monoclinic CeTl₂P₂S₇ (P2₁/c) by r²SCAN+rVV10 → ⟨q_Bader⟩(Tl) 0.70 e, ⟨q_Bader⟩(Ce) 1.92 e, ⟨q_Bader⟩(P) 1.51 e, ⟨q_Bader⟩(S) -0.90 e
monoclinic C₈H₂₀Br₄N₂Pb (P2₁/c) by r²SCAN+rVV10 → ⟨q_Bader⟩(N) -1.13 e, ⟨q_Bader⟩(H) 0.15 e, ⟨q_Bader⟩(Pb) 1.18 e, ⟨q_Bader⟩(C) 0.09 e, ⟨q_Bader⟩(Br) -0.68 e
Ca4InGe (C2/c) by r²SCAN → ⟨q_Bader⟩(Ca) 1.26 e, ⟨q_Bader⟩(In) -2.94 e, ⟨q_Bader⟩(Ge) -2.11 e
tetragonal GaAu₂Pd₆ (P4₂/mnm) by r²SCAN → ⟨q_Bader⟩(Pd) -0.06 e, ⟨q_Bader⟩(Au) -0.19 e, ⟨q_Bader⟩(Ga) 0.76 e